First-principles data

Compound & Symmetry & Functional & Result \\
\hline
tetragonal B2Fe5Hf2Mn & P4/mbm, no. 127 & DFT (r2SCAN) & n(Hf 5d) per atom summed over filled states 3.1; occupied Hf 5d band centre relative to EF -2.92 eV; n(Mn 3d) per atom summed over filled states 5.7; occupied Mn 3d band centre relative to EF -2.09 eV; n(Fe 3d) per atom summed over filled states 6.8; occupied Fe 3d band centre relative to EF -2.32 eV \\
tetragonal Cu2MgS4Ti & I-42m, no. 121 & DFT (r2SCAN) & n(Cu 3d) per atom summed over filled states 9.7; occupied Cu 3d band center relative to the valence band maximum -1.71 eV; n(Ti 3d) per atom summed over filled states 2.6; occupied Ti 3d band center relative to the valence band maximum -2.76 eV; n(S 3p) per atom summed over filled states 5.0; occupied S 3p band center relative to the valence band maximum -3.56 eV \\
monoclinic Ba2Cu3F10 & C2/m, no. 12 & r2SCAN+U & n(Ba 5p) per atom summed over filled states 6.0; occupied Ba 5p band center relative to the valence band maximum -10.09 eV; n(Cu 3d) per atom summed over filled states 9.1; occupied Cu 3d band center relative to the valence band maximum -3.24 eV; n(F 2p) per atom summed over filled states 5.8; occupied F 2p band center relative to the valence band maximum -3.09 eV \\
tetragonal Mn2NiPt9 & P4/mmm, no. 123 & DFT (r2SCAN) & n(Mn 3d) per atom summed over filled states 5.5; occupied Mn 3d band centre relative to EF -2.88 eV; n(Ni 3d) per atom summed over filled states 8.7; occupied Ni 3d band centre relative to EF -1.91 eV; n(Pt 5d) per atom summed over filled states 9.0; occupied Pt 5d band centre relative to EF -3.51 eV \\
tetragonal AgAu2CaGa & I-4m2, no. 119 & DFT (r2SCAN) & n(Ga 4p) per atom summed over filled states 2.5; occupied Ga 4p band centre relative to EF -3.29 eV \\
monoclinic As4Hf2NiPd3Zr & Pm, no. 6 & DFT (r2SCAN) & n(Hf 5d) per atom summed over filled states 3.0; occupied Hf 5d band centre relative to EF -3.32 eV; n(Zr 4d) per atom summed over filled states 3.1; occupied Zr 4d band centre relative to EF -3.03 eV; n(Ni 3d) per atom summed over filled states 8.9; occupied Ni 3d band centre relative to EF -2.18 eV \\
GdLuCu2O2S2 & P4mm & DFT (r2SCAN) & n(Lu 4f) per atom summed over filled states 14; occupied Lu 4f band center relative to the valence band maximum -4.14 eV; n(Cu 3d) per atom summed over filled states 9.8; occupied Cu 3d band center relative to the valence band maximum -2.12 eV; n(O 2p) per atom summed over filled states 4.8; occupied O 2p band center relative to the valence band maximum -3.93 eV \\
tetragonal HfMgPt4Zn2 & P4/mmm, no. 123 & DFT (r2SCAN) & n(Hf 5d) per atom summed over filled states 3.1; occupied Hf 5d band centre relative to EF -3.72 eV; n(Pt 5d) per atom summed over filled states 9.2; occupied Pt 5d band centre relative to EF -3.64 eV; n(Zn 3d) per atom summed over filled states 10; occupied Zn 3d band centre relative to EF -7.52 eV \\